Calculated properties

compound & symmetry & case & theory & unit-cell parameter a [angstrom] & cell parameter along the b axis [angstrom] & length of lattice vector c [angstrom] & average of the 3 shortest interatomic distances from the doping site [angstrom] & ΔV/V (per-atom volumes) [%] \\
\hline
MoW$_2$NbTe$_8$ & #25 & I atom occupying a Te lattice site (I$_{Te}$) (next to 1 Nb and 2 W), site fraction 1/16 & r²SCAN+rVV10 & 3.583 & 14.16 & 6.196 & 2.791 & 0.243 \\